First-principles data

tetragonal Ti2Ca2P2H [I4/mmm, no. 139] by r2SCAN+rVV10 → magnetization M 0.00 μB/atom
MgNi2Sn [Fm-3m] by DFT-r2SCAN → magnetization M 0.00 μB/atom
NO2 [P63mc] by r2SCAN+D4 → magnetization M 0.00 μB/atom
orthorhombic Al2Sr3N4 [Pnna, no. 52] by DFT-r2SCAN → magnetization M 0.00 μB/atom
orthorhombic VTaH3 [Cmme, no. 67] by DFT-r2SCAN → magnetization M 0.00 μB/atom
AgAsS2 [C2/c] by DFT-r2SCAN → magnetization M 0.00 μB/atom
cubic BePtGe [F-43m, no. 216] by DFT-PBE → magnetization M 0.00 μB/atom
hexagonal Pb3Tl4Hg3 [P6_3mc, no. 186] by DFT-r2SCAN → magnetization M 0.00 μB/atom
NaBaNiSn [Cmcm] by DFT-r2SCAN → magnetization M 0.00 μB/atom
Tl2(OH)Cl [P21/m] by vdW-DF-cx → magnetization M 0.00 μB/atom
orthorhombic copper germanium sulphide (Cu2GeS3) [Imm2, no. 44] by DFT-HSE06 → magnetization M 0.00 μB/atom
Heusler BiPd2Dy by DFT-r2SCAN (remark: 4f moments left out) → magnetization M 0.00 μB/atom
Li5AlSe [P4/mmm] by DFT-r2SCAN → magnetization M 0.00 μB/atom
SrNiO2 [Fd-3m] by r2SCAN+U → magnetization M 0.50 μB/atom
Li6BeAlSi [P-6m2] by DFT-r2SCAN → magnetization M 0.00 μB/atom
cubic Os3Ag2O9 [Im-3, no. 204] by DFT-r2SCAN → magnetization M 0.07 μB/atom
Li2CaGa2 [I4/mmm] by DFT-PBE → magnetization M 0.00 μB/atom
tetragonal Nb2K3O6 [I4/mmm, no. 139] by DFT-r2SCAN → magnetization M 0.05 μB/atom
tetragonal thorium nitride fluoride (ThNF) [P4/nmm, no. 129] by r2SCAN+rVV10 → magnetization M 0.00 μB/atom
orthorhombic SnCaBa [Pnma, no. 62] by DFT-r2SCAN → magnetization M 0.00 μB/atom
HgICl [Pmm2] by r2SCAN+D4 → magnetization M 0.00 μB/atom
rhombohedral Hf3KN4 [R-3m, no. 166] by DFT-r2SCAN → magnetization M 0.00 μB/atom
monoclinic Cs4C29 [P2/m, no. 10] by DFT-PBEsol → magnetization M 0.00 μB/atom
orthorhombic MoNbSi4 [F222, no. 22] by DFT-PBEsol → magnetization M 0.00 μB/atom